DFT results

gaseous HfCp2(OMe)2, name: bis(cyclopentadienyl)dimethoxohafnium by ωB97X-D3(BJ) → O-Hf-O bond angle 99 °